Simulation summary

1. K4FeSe4 (P4_2/nmc): r2SCAN+rVV10 d_NN(Fe–Se) 2.33 angstrom, d_NN(K–Se) 3.32 angstrom
2. Mn6AlGe (P4/mmm): r²SCAN worst-axis ρ_0λ 63.4 ×10⁻¹⁶ Ω m², transport spin polarisation 2 %
3. ordered Rb0.8Na0.2I (R-3m): r2SCAN+rVV10 electron DOS mass m_de 0.33 m₀, CB effective density of states at 300 K 4.8e+18 cm⁻³, energy separation to the next conduction band 0.47 eV, m_h* 7.9 m₀, hole density-of-states effective mass 7.7 m₀, effective density of states for holes at T = 300 K 5.4e+20 cm⁻³
4. Ge2SiSe4 (P21/c): r2SCAN+rVV10 electric field gradient V_zz at Si -0.57 ×10²¹ V/m², η_Q(Si) 0.99
5. Cs3AgMn2Br9 (P-3m1): r2SCAN+U+rVV10 d_NN(Mn–Br) 2.61 angstrom, d_NN(Ag–Br) 2.75 angstrom, d_NN(Cs–Br) 3.77 angstrom
6. TiPd6Au (P4/mmm): r²SCAN spectral width of the hyperbolic regime 0.00 eV, average interband dielectric loss factor ε″ over the 800–2500 nm band 44
7. Ca3NiCu2 (Pnma): r²SCAN volume per atom 23.3 Å³/atom
8. Mg3Ru2PdSn3 (P-62m): r²SCAN ΔH_f -0.25 eV per atom
9. C6H20Br2N2O2 (P-1): r2SCAN+rVV10 C24 1.1 GPa, C25 -3.2 GPa, C26 3.3 GPa, C34 0.0 GPa, C35 4.0 GPa, C36 -0.8 GPa
10. YHgIn2 (P4/mmm): r²SCAN R(450 nm) 70 %, R(550 nm) 74 %, R(633 nm) 74 %, R(650 nm) 74 %
11. Cs2RuCl6 (Fm-3m): r2SCAN+rVV10 d_NN(Ru–Cl) 2.34 angstrom, d_NN(Cs–Cl) 3.58 angstrom
12. Rb2KGaSb2 (Ibam): r2SCAN+rVV10 volume per atom 38.4 Å³/atom
13. Hf5Se4 (I4/m): r²SCAN C11 136 GPa, C12 61.5 GPa, C13 73.5 GPa, C33 174 GPa, C44 69.9 GPa, C66 47.1 GPa
14. KCaTiCl6 (C2/c): HSE calculated min. direct gap 2.80 eV
15. La5Pd2In (I4/mcm): r²SCAN number of electrons in occupied 5d states per La atom 2.1, E_F-referenced center of mass of the occupied La 5d partial DOS -1.54 eV, number of electrons in occupied 4f states per La atom 0.1, E_F-referenced center of mass of the occupied La 4f partial DOS -1.43 eV, number of electrons in occupied 4d states per Pd atom 9.2, E_F-referenced center of mass of the occupied Pd 4d partial DOS -3.45 eV
16. MgPt3O8 (R-3m): r2SCAN+rVV10 CIELAB lightness L* 50, CIELAB a* -3, CIE 1976 b* coordinate -5, C*_ab 6
17. HoBr3 (C2/m): r2SCAN+rVV10 ΔH_f -2.13 eV per atom; vs experiment: HoBr3 (R-3): formation enthalpy -840.9 kJ/mol (298 K)
18. Fe(TeO3)F (P21/c): r2SCAN+U ΔE to next VB (same spin) 0.00 eV
19. KPbPu2Cl8 (Pmmm): r2SCAN+rVV10 d_NN(Pu–Cl) 2.86 angstrom, d_NN(Pb–Cl) 2.97 angstrom, d_NN(K–Cl) 3.08 angstrom
20. sillimanite-type LiZn(SO4)F: r²SCAN magnitude of e²qQ/h at the Zn site 10.8 MHz, highest pure quadrupole resonance frequency of zinc 2.90 MHz, electric field gradient V_zz at S -0.63 ×10²¹ V/m², η_Q(S) 0.63, magnitude of e²qQ/h at the S site 1.06 MHz, highest pure quadrupole resonance frequency of sulfur 0.563 MHz
21. Ca2LaPt2 (P21/m): r²SCAN spectral width of the hyperbolic regime 0.00 eV, average interband dielectric loss factor ε″ over the 800–2500 nm band 31
22. MnN4H8Cl2 (C2/m): r2SCAN+rVV10 antiferromagnetic transition temperature 1.4 K, T_MFA 3.9 K, Weiss temperature θ_W -6.9 K, spin-wave bandwidth 0.55 meV, spin-wave velocity v_sw (maximum) 0.50 km/s
23. La4IrIn2 (C2/m): r²SCAN unscreened Drude plasma frequency ħω_p 2.46 eV, unscreened plasma energy (minimum over polarisation directions) 2.16 eV, energy of the lowest plasmon mode 11.12 eV, LSPR quality factor −ε′/ε″ (λ = 633 nm) 0.09, fraction of incident sunlight absorbed by an opaque specimen 44 %, luminous transmittance of a 10 nm thick film 31 %
24. KLaSe4 (P4/nbm): r2SCAN+rVV10 electron DOS mass m_de 2.5 m₀, CB effective density of states at 300 K 1e+20 cm⁻³, energy separation to the next conduction band 0.21 eV, m_h* 0.60 m₀, hole density-of-states effective mass 1.2 m₀, effective density of states for holes at T = 300 K 3.1e+19 cm⁻³